Computed values

According to HSE06 hybrid DFT, the point defect Ni_Zr in polar orthorhombic ZrO₂ has a distance between Ni and its nearest neighbor O in the +2 charge state of 1.80 Å, an off-centre displacement of the Ni atom at charge +2 of 0.57 Å, a distance between Ni and its nearest neighbor O in the -1 charge state of 1.92 Å, an off-centre displacement of the Ni atom at charge -1 of 0.36 Å, a distance between Ni and its nearest neighbor O in the -2 charge state of 2.02 Å and an off-centre displacement of the Ni atom at charge -2 of 0.31 Å. According to DFT-LDA, wz-AlN with a cation-site Y concentration of 4.17% (zero external stress, random alloy modelled by one Al₄₆Y₂N₄₈ SQS) (remark: the same calculation in r2SCAN+rVV10 missed its lab check) has an in-plane optical dielectric constant (perpendicular to c) of 4.61 and an out-of-plane optical dielectric constant (parallel to c) of 4.81. According to PBEsol ΔSCF on r2SCAN+rVV10 geometries, a C atom (bonded to 3 H, and to Al and 2 Ru of the surface) of intact adsorbed CH3 on pristine RuAl (110) facet (surface concentration Γ = 1.00 nm⁻²) (remark: not checked against measurements) has a C 1s BE shift from C with 4 bonded H neighbors in CH₄ vapor (WF of the adsorbate-free surface added) of -1.84 eV. According to DD-r2SCAN, a vacancy of Ga next to interstitial H in InGaZnO4 in P2/m (with its cations ordered, net spin 1 μB at charge -1 and 0 μB at charge -2) (remark: one charge is never the lowest (negative U)) has a generalised configuration coordinate offset ΔQ between the -1 and -2 charge states of 3.81 amu^½ Å and a largest atom displacement on changing charge state, -1/-2 of 0.22 Å. At the LC-ωPBE level, a Si dangling bond with three Si back-bonds in the near-interface region of Si(001) covered by HfSiO₄ (0.5 Å into the Si from interface 2, the lower (001) face of Si against HfSiO4, total charge 0, reaction: Si• + H2 → Si-H + H) (remark: one path at one site in one model; the released atom ends up bonded, not free; an end point may not be fully relaxed; more than one step, with one saddle converged; the same calculation in HSE06 missed its lab check) shows an E_a (forward) of 1.04 eV. At the r2SCAN on r2SCAN+rVV10 geometries level, a surface Hf atom (bonded to 6 O, and to F of the adsorbate; 1.1 Å below the adsorbate-free surface's top heavy atom) beside intact adsorbed CF4 on bare monoclinic HfO2(-111) (coverage 0.76 per nm²) shows a ground-state Bader charge of Hf of 2.63 e and an atoms-in-molecules (AIM) charge on Hf with the core vacancy present and its charge counted of 2.77 e. At the transition-state theory on optB88-vdW//r2SCAN+rVV10 level, benzotriazole adsorbed on bare Cu(111) (0.88 nm² cell, gas at 10 Pa) (remark: not checked against measurements) shows a log10 of the equilibrium fractional coverage by the intact molecule at 250 °C, ignoring reactions of -5.6. According to RPBE//r2SCAN+rVV10, the reaction RuCpEt(CO)2 → Ru(C5H5)(CO)2* + Et* (RuCpEt(CO)2 = dicarbonyl(cyclopentadienyl)(ethyl)ruthenium) on clean tungsten (110) surface (1.13 nm² supercell) (remark: r2SCAN+rVV10 missed its lab check on barriers) has a ΔE‡ (from the adsorbed state) of 0.55 eV and a transition-state energy relative to the separated reactants of -0.79 eV. According to rev-vdW-DF2 on r2SCAN+rVV10 geometries, one Au atom on free-standing monolayer 1H-MoS2 with Re in place of one Mo (remark: the same calculation in r2SCAN+rVV10 missed its lab check) has an E_bind at the most favourable binding site, free-atom reference, positive when bound of 1.51 eV, an energy at the top of the pass-through barrier, relative to the atom far from the sheet of 4.06 eV, an energy at the most stable site relative to an adatom on the pristine sheet of -0.61 eV and a relative energy of the pass-through transition state (zero: adatom on pristine sheet) of 4.96 eV. At the transition-state theory on r2SCAN+rVV10 level, the etch step (*Si)(*SiH)SiF2 + H2O(g) → (*Si)SiF2(OH) + *SiH2 (H2O breaking the Si-Si chain bond; once the site has reacted with 1 HF) on Si(110) with a full layer of H, one on each top Si atom (1.25 nm² surface cell) (remark: this method missed its lab check on barriers) shows a base-10 logarithm of the forward rate per unoccupied site in s⁻¹, from the gas at 1 Torr, 25 °C of -13.5, a base-10 logarithm of the forward rate per unoccupied site in s⁻¹, from the gas at 1 Torr, 250 °C of -6.9, a base-10 logarithm of the forward rate per unoccupied site in s⁻¹, from the gas at 1 Torr, 600 °C of -3.3, a log10 of the rate coefficient in s⁻¹ for crossing the activation barrier from the adsorbed state, 25 °C of -7.7 and a log10 of the rate coefficient in s⁻¹ for crossing the activation barrier from the adsorbed state, 250 °C of 0.1. At the transition-state theory with Eckart tunneling on CCSD(T)//ωB97X-D3(BJ) level, the addition MoO₂Br₂(g) + HCHO(g) → Mo(HCOO)(OH)Br₂(g) (remark: not checked against measurements; needs a change of spin, so may be far slower; may be far slower at low pressure; its basis overbinds saddles with such heavy atoms, so the barrier is probably too low) shows a singlet-channel log₁₀[k_∞(100 °C)/(cm³ molecule⁻¹ s⁻¹)] of -42.7, a singlet-channel log₁₀[k_∞(200 °C)/(cm³ molecule⁻¹ s⁻¹)] of -37.4, a singlet-channel log₁₀[k_∞(300 °C)/(cm³ molecule⁻¹ s⁻¹)] of -33.7 and a singlet-channel log₁₀[k_∞(400 °C)/(cm³ molecule⁻¹ s⁻¹)] of -31.0. According to PBEsol on r2SCAN geometries, Se_N at the inversion domain boundary with the IDB* structure on the (101̄0) plane in InN in No. 186 (charge state +1) (remark: not checked against measurements) has an E_seg at the site nearest the fault plane, negative for binding of -0.005 eV and an E_seg at the most stable site near the fault, negative for binding of -0.051 eV.